- Lu2OF4 (P42/m): r2SCAN density 7.89 g/cm³, energy above competing phases 145 meV/atom, cohesive energy 6.30 eV/atom
- molybdenum cadmium arsenide (MoCd8As15) (P1): r²SCAN+rVV10 density 5.95 g/cm³, energy above competing phases 178 meV/atom, cohesive energy 2.58 eV/atom
- CdPtO2(OH)2 (C2/m): r2SCAN density 7.22 g/cm³, energy above competing phases 6 meV/atom, cohesive energy 3.83 eV/atom
- cesium hafnium boride (CsHf12B27) (P-3m1): r2SCAN density 8.45 g/cm³, energy above competing phases 62 meV/atom, cohesive energy 7.01 eV/atom, states at Fermi level 0.11 per eV per atom
- dicobalt boride (I4/mcm): r2SCAN density 8.29 g/cm³, energy above competing phases 9 meV/atom, cohesive energy 5.40 eV/atom, states at Fermi level 0.41 per eV per atom; vs lab value: density 8100 kg/m³
- MoPt2 (Immm): r2SCAN density 17.81 g/cm³, energy above competing phases -70 meV/atom, cohesive energy 6.03 eV/atom, states at Fermi level 0.60 per eV per atom
- barium strontium copper oxide (Ba23Sr6CuO30) (P1): PBE0 density 5.81 g/cm³, energy above competing phases 43 meV/atom
- LiGdCl4 (I41/a): r2SCAN density 3.68 g/cm³, energy above competing phases 1 meV/atom, cohesive energy 4.22 eV/atom
- Cu27Pb2Sn24Sb4 (R-3m): r2SCAN density 8.22 g/cm³, energy above competing phases 25 meV/atom, cohesive energy 3.48 eV/atom, states at Fermi level 0.35 per eV per atom
- bismuth triselenide (Pmma), NM calculation: r²SCAN+rVV10 density 7.52 g/cm³, cohesive energy 3.02 eV/atom, states at Fermi level 0.036 per eV per atom; vs lab value: Bi2Se3 (R-3m): density 7.51 g/cm³ (298 K), cohesive energy 2.62 eV per atom (heats of formation)
- beta-barium borate: r²SCAN+rVV10 density 3.92 g/cm³, cohesive energy 6.67 eV/atom; vs lab value: density 3.85 g/cm³ (β, calculated from X-ray cell, X-ray diffraction)
- Mg3ZnInGa7Te16 (P-4): r2SCAN density 5.05 g/cm³, energy above competing phases 6 meV/atom, cohesive energy 2.89 eV/atom